LAK on r2SCAN geometries gives an In atom (bonded to 5 O at 2.04 to 2.23 Å) in InGaZnO₄ in a low-density amorphous state at 5.53 g/cm³ (quenched structure 8, no defects) (remark: such values missed their lab check, which had only other elements; a learned potential made the glass; the sign means little, as η is near 1) an indium-115 quadrupolar coupling C_Q of 244 MHz.